Simulation summary

Compound	Space group	Case	Functional	Result
Cu2Gd2S5	P42/m	-	PET-OMat-S (machine-learned potential)	modulus of rigidity (Hill average) 12.53 GPa; VRH-averaged elastic modulus E 35.43 GPa; elastic tensor component C11 96.52 GPa; elastic tensor component C12 57.53 GPa; elastic tensor component C13 40.40 GPa; elastic tensor component C33 152.4 GPa
ZrSi3C4	Amm2	-	GFN1-xTB (tight binding)	modulus of rigidity (Hill average) 69.46 GPa; VRH-averaged elastic modulus E 183.8 GPa; Poisson's ratio (Hill) 0.323; longitudinal sound velocity vl (polycrystalline) 8.451 km s⁻¹; vt (polycrystal) 4.319 km s⁻¹
ZnMnSrAs	P4/nmm	-	MACE-MPA-0 (machine-learned potential)	modulus of rigidity (Hill average) 21.15 GPa; VRH-averaged elastic modulus E 56.43 GPa; elastic tensor component C11 96.99 GPa; elastic tensor component C12 36.33 GPa; elastic tensor component C13 36.69 GPa; elastic tensor component C33 96.33 GPa
Sn3BaS4	Cmmm	keeping the BaPb3S4 lattice	DFT (r2SCAN)	modulus of rigidity (Hill average) 24.97 GPa; VRH-averaged elastic modulus E 63.14 GPa; Poisson's ratio (Hill) 0.264; longitudinal sound velocity vl (polycrystalline) 4.128 km s⁻¹; vt (polycrystal) 2.337 km s⁻¹
PtSrP6	C2/m	-	PET-OMat-S (machine-learned potential)	modulus of rigidity (Hill average) 23.90 GPa; VRH-averaged elastic modulus E 60.71 GPa; Poisson's ratio (Hill) 0.270; longitudinal sound velocity vl (polycrystalline) 4.179 km s⁻¹; vt (polycrystal) 2.346 km s⁻¹; Debye characteristic temperature from elastic data 275.8 K
NaCoBa2N	P4/mmm	-	PET-OMat-S (machine-learned potential)	modulus of rigidity (Hill average) 15.90 GPa; VRH-averaged elastic modulus E 42.50 GPa; elastic tensor component C11 76.62 GPa; elastic tensor component C12 9.07 GPa; elastic tensor component C13 16.87 GPa; elastic tensor component C33 185.4 GPa
CuSnPAs	I212121	-	PET-OMat-S (machine-learned potential)	modulus of rigidity (Hill average) 16.98 GPa; VRH-averaged elastic modulus E 46.91 GPa; Poisson's ratio (Hill) 0.381; longitudinal sound velocity vl (polycrystalline) 4.129 km s⁻¹; vt (polycrystal) 1.809 km s⁻¹; Debye characteristic temperature from elastic data 213.7 K
SnCdAsP	P1	-	PET-OMat-S (machine-learned potential)	modulus of rigidity (Hill average) 24.85 GPa; VRH-averaged elastic modulus E 63.67 GPa; max. Γ phonon freq. (computed cell) 300.1 cm-1; energy relative to the I212121 ordering 2.967 meV atom⁻¹; Poisson's ratio (Hill) 0.281; longitudinal sound velocity vl (polycrystalline) 4.029 km s⁻¹